Simulation summary

* HBr adsorbed on amorphous Si<sub>3</sub>N<sub>4</sub> with 4.3 F and 4.3 NH per nm², coverage 0.86 per nm², intact: RPBE-D3//r2SCAN+rVV10 (remark: not checked against measurements; one small patch, and a learned potential made the glass; the surface is metastable, as it has a lower form; at best metastable, as a reacted form is lower in r2SCAN+rVV10) adsorption energy (negative if bound) -0.40 eV
* Ru(cod)(CO)3 adsorbed on Ru(0001) precovered with 7.5 O per nm², 1.59 nm² cell, cod: 1,5-cyclooctadiene: r2SCAN+rVV10//rev-vdW-DF2 (remark: the same calculation in rev-vdW-DF2 missed its lab check on clean surfaces; a ligand is bound by another atom than usual) adsorption energy (negative if bound) -3.57 eV, change in adsorption energy from the clean surface (positive if weaker) 1.22 eV
* Ir(CH2CHCH2)(CO)3 adsorbed on Ir(211) precovered with 7.7 O per nm², 1.82 nm² cell: r2SCAN+rVV10//rev-vdW-DF2 (remark: the same calculation in rev-vdW-DF2 missed its lab check on clean surfaces; an adsorbed state may be short-lived; it may split as it lands) adsorption energy (negative if bound) -2.99 eV, change in adsorption energy from the clean surface (positive if weaker) 1.73 eV
* atomic I adsorbed on Al-terminated NiAl(100): r2SCAN+rVV10//rev-vdW-DF2 (remark: the same calculation in rev-vdW-DF2 missed its lab check) adsorption energy (negative if bound) -3.47 eV, formation energy (against HI(g) and H2(g)) -2.38 eV
* atomic I adsorbed on Si-terminated tetragonal MoSi2(112) precovered with 4.0 N(CH3)2 per nm², 1.24 nm² cell: r2SCAN+rVV10//rev-vdW-DF2 (remark: the same calculation in rev-vdW-DF2 missed its lab check on clean surfaces) adsorption energy (negative if bound) -2.52 eV, change in adsorption energy from the clean surface (positive if weaker) 0.27 eV
* Sc(MeCp)3 adsorbed on α-cristobalite SiO2(101) with 4.9 single silanols per nm², coverage 0.61 per nm², intact: rev-vdW-DF2//r2SCAN+rVV10 (remark: the same calculation in r2SCAN+rVV10 missed its lab check; partly dissociated, with a bond stretched by over 18%) adsorption energy (negative if bound) -1.08 eV
* MoCl<sub>4</sub>* on NH-precovered Mo(110), 10.7 NH nm⁻², 1.12 nm² cell: r2SCAN+rVV10//rev-vdW-DF2 (remark: the same calculation in rev-vdW-DF2 missed its lab check on clean surfaces; an adsorbed state may be short-lived) adsorption energy (negative if bound) -3.08 eV
* benzene adsorbed on Si(111), with one H on each top Si atom, coverage 0.87 per nm², intact: r2SCAN+rVV10 (remark: not checked against measurements) adsorption energy (negative if bound) -0.31 eV
* SiMe3(NHSiMe3) adsorbed on bare monoclinic HfO2(001), coverage 0.95 per nm², intact: rev-vdW-DF2//r2SCAN+rVV10 (remark: not checked against measurements; the surface is metastable, as it has a lower form; at best metastable, as a reacted form is lower in r2SCAN+rVV10; a bond of the surface opens) adsorption energy (negative if bound) -1.16 eV
* Si<sub>3</sub>H<sub>8</sub> on Si-terminated NiSi<sub>2</sub>(111) with 5.2 preadsorbed CH<sub>2</sub>CHCH<sub>2</sub> per nm², 1.15 nm² cell: optB88-vdW//rev-vdW-DF2 (remark: the same calculation in rev-vdW-DF2 missed its lab check on clean surfaces; the surface itself rearranges; the layer has a lower arrangement that the search missed; the search may have missed a lower arrangement of the layer) adsorption energy (negative if bound) -0.70 eV, change in adsorption energy from the clean surface (positive if weaker) -0.06 eV
* Al-precovered Rh(111) (11.4 Al per nm²) with adsorbed RhCl(PF3)2, 1.57 nm² cell: optB88-vdW//rev-vdW-DF2 (remark: the same calculation in rev-vdW-DF2 missed its lab check on clean surfaces; the surface itself rearranges; the layer rearranges into a lower form than its reference; an adsorbed state may be short-lived; it may split as it lands; the search may have missed a lower arrangement of the layer) adsorption energy (negative if bound) -4.61 eV
* AlH(CH3)2 adsorbed on Al-terminated RuAl(100) precovered with 2.5 Me-amd per nm², 1.61 nm² cell, Me-amd: N,N'-dimethylacetamidinate: r2SCAN+rVV10//rev-vdW-DF2 (remark: the same calculation in rev-vdW-DF2 missed its lab check on clean surfaces) adsorption energy (negative if bound) -2.02 eV
* adsorption of N<sub>2</sub>H<sub>4</sub> on bare hexagonal La<sub>2</sub>O<sub>3</sub>(0001), coverage 0.83 per nm², intact: r2SCAN+rVV10 in VASP adsorption energy (negative if bound) -0.86 eV
* SiHCl<sub>3</sub> on Si-terminated NbSi<sub>2</sub>(10-12) with 7.8 preadsorbed CH<sub>3</sub> per nm², 1.53 nm² cell: RPBE//rev-vdW-DF2 (remark: the same calculation in rev-vdW-DF2 missed its lab check on clean surfaces; the surface itself rearranges; may include a further rebuilding of the surface) adsorption energy (negative if bound) 0.20 eV
* single Cl atom bound to the Si-terminated tetragonal WSi<sub>2</sub>(112) slab already carrying 12.1 O adatoms per nm², 1.24 nm² cell: optB88-vdW//rev-vdW-DF2 (remark: the same calculation in rev-vdW-DF2 missed its lab check on clean surfaces; the surface itself rearranges; the layer rearranges into a higher form than its reference, and a lower one may exist; may include a further rebuilding of the surface) adsorption energy (negative if bound) -3.51 eV, change in adsorption energy from the clean surface (positive if weaker) 0.29 eV
* Si2H6 adsorbed on hydroxylated β-Ga2O3(010), with 5.8 terminal OH and 5.8 bridging OH per nm², coverage 0.73 per nm², intact: RPBE-D3//r2SCAN+rVV10 (remark: not checked against measurements) adsorption energy (negative if bound) -0.41 eV
* Hf(NMe2)4 adsorbed on a free monolayer of MoSe2, coverage 0.66 per nm², intact: RPBE-D3//r2SCAN+rVV10 (remark: not checked against measurements) adsorption energy (negative if bound) -0.86 eV
* SiH2(NHtBu)2 adsorbed on bare rutile TiO2(110), coverage 0.65 per nm², intact: HSE06-D3//r2SCAN+rVV10 (remark: not checked against measurements; depends on the slab's thickness; at best metastable, as a reacted form is lower in r2SCAN+rVV10) adsorption energy (negative if bound) -2.31 eV
* SiH2(NEt2)2 adsorbed on bare In0.5Ga0.5As(110), coverage 0.51 per nm², intact: ωB97M-V//r2SCAN+rVV10 (remark: the same calculation in r2SCAN+rVV10 missed its lab check; the alloy is an ordered stand-in) adsorption energy (negative if bound) -1.35 eV
* MoO<sub>2</sub>Cl<sub>2</sub> on clean monoclinic ZrO<sub>2</sub>(001), coverage 0.93 per nm², intact: RPBE-D3//r2SCAN+rVV10 (remark: not checked against measurements; partly dissociated, with a bond stretched by over 18%; the surface is metastable, as it has a lower form; at best metastable, as a reacted form is lower in r2SCAN+rVV10; a bond of the surface opens) adsorption energy (negative if bound) -2.21 eV
* Ru(EtCp)2 adsorbed on hydroxylated bixbyite In2O3(111), with 3.4 bridging OH per nm², coverage 0.56 per nm², intact: rev-vdW-DF2//r2SCAN+rVV10 (remark: not checked against measurements) adsorption energy (negative if bound) -0.95 eV
* CoCp(CO)2 adsorbed on fluorinated rutile SnO2(110), with 4.7 terminal F and 4.7 bridging F per nm², coverage 0.78 per nm², intact: r2SCAN+rVV10 (remark: not checked against measurements; the gap nearly closes, so it's sensitive to the cell and method; depends on the slab's thickness) adsorption energy (negative if bound) -1.55 eV
* Pt(CH<sub>2</sub>CHCH<sub>2</sub>)<sub>2</sub> adsorbed on Si-terminated PtSi(011) (axes b < a < c) precovered with 2.5 H per nm², 1.58 nm² cell: r2SCAN+rVV10//rev-vdW-DF2 (remark: the same calculation in rev-vdW-DF2 missed its lab check on clean surfaces) adsorption energy (negative if bound) -4.33 eV, change in adsorption energy from the clean surface (positive if weaker) 0.13 eV
* O<sub>3</sub> adsorbate on a GaN(10-10) slab whose top Ga each carry one F and whose top N each carry one H, coverage 1.01 per nm², intact: RPBE-D3//r2SCAN+rVV10 (remark: not checked against measurements) adsorption energy (negative if bound) -0.33 eV
* GaMe3 adsorbed on fluorinated α-Al2O3(0001), with 5.1 terminal F and 5.1 bridging F per nm², coverage 0.73 per nm², intact: HSE06-D3//r2SCAN+rVV10 (remark: not checked against measurements; partly dissociated, with a bond stretched by over 18%; at best metastable, as a reacted form is lower in r2SCAN+rVV10; a bond of the surface opens) adsorption energy (negative if bound) -1.02 eV
* SiH4 adsorbed on Ru/Si-terminated CsCl-type RuSi(110) precovered with 2.1 tmm per nm², 0.97 nm² cell, tmm: trimethylenemethane: rev-vdW-DF2 (remark: this method missed its lab check on clean surfaces; it may split as it lands) adsorption energy (negative if bound) -1.61 eV
* Al(CH<sub>3</sub>)Cl<sub>2</sub>* on Al-terminated D0₂₃ (tI16) ZrAl<sub>3</sub>(110): rev-vdW-DF2 (remark: this method missed its lab check) adsorption energy (negative if bound) -1.93 eV, formation energy (against Al(s), CH4(g), HCl(g) and H2(g)) -3.46 eV
* ZrCl<sub>4</sub> on clean InAs(110), coverage 0.64 per nm², intact: HSE06-D3//r2SCAN+rVV10 (remark: the same calculation in r2SCAN+rVV10 missed its lab check) adsorption energy (negative if bound) -1.60 eV
* adsorbed TaCl<sub>5</sub> on the clean p(2×2)-reconstructed Si<sub>0.5</sub>Ge<sub>0.5</sub>(100) surface with buckled dimers, coverage 0.82 per nm², intact: rev-vdW-DF2//r2SCAN+rVV10 (remark: the same calculation in r2SCAN+rVV10 missed its lab check; partly dissociated, with a bond stretched by over 18%; one random arrangement of the alloy) adsorption energy (negative if bound) -1.70 eV
* NH2 adsorbed on fluorinated bixbyite Y2O3(111), with 9.3 F per nm², coverage 0.52 per nm², intact: ωB97M-V//r2SCAN+rVV10 (remark: not checked against measurements; one of several forms of this termination) adsorption energy (negative if bound) -0.80 eV
* RuCp2 adsorbed on diamond(111), with one H on each top C atom, coverage 1.14 per nm², intact: HSE06-D3//r2SCAN+rVV10 (remark: not checked against measurements) adsorption energy (negative if bound) -0.52 eV
* Ni(EtCp)2 adsorbed on Ni/Si-terminated NiSi(111) precovered with 3.9 I per nm², 1.54 nm² cell: optB88-vdW//rev-vdW-DF2 (remark: the same calculation in rev-vdW-DF2 missed its lab check on clean surfaces) adsorption energy (negative if bound) -1.94 eV, change in adsorption energy from the clean surface (positive if weaker) 0.27 eV